{"formula": "Co1 Fe1 Ni1", "sg": "P3m1, #156", "case": "-2% uniaxial strain along [0001]", "xc": "PBEsol", "density of states within about 0.2 eV of the Fermi level [states/eV per atom]": 1.301, "mean Fermi velocity [10⁵ m/s]": 2.331, "spin polarisation near the Fermi level [%]": -60.05, "largest spin moment on one atom [μB]": 2.331, "energy relative to the unstrained cell [meV/atom]": 4.920, "uniaxial stress, positive in tension [GPa]": -6.713}